Task: estimate the r2SCAN+rVV10 result for a surface Ti atom (bonded to 7 Si, and to Cl and 2 Si of the adsorbate; 0.1 Å above the adsorbate-free surface's top heavy atom) beside reacted Si2Cl6 (split into Cl2Si2 (on Si and Ti), 3 × Cl (on Ti) and Cl (on Si and Ti)) on clean C54-TiSi<sub>2</sub>(001) slab (coverage 0.64 per nm²) (remark: the thin slab distorts; the surface is metastable, as it has a lower form; other products may be lower).
Answer: d<sub>min</sub>(Ti–Si) 2.62 angstrom, longest Ti–Si bond 2.91 angstrom, length of the Ti-Cl bond to the adsorbed species 2.47 angstrom, shortest surface–adsorbate Ti–Si distance 2.77 angstrom and longest Ti–Si(ads) bond length 2.89 angstrom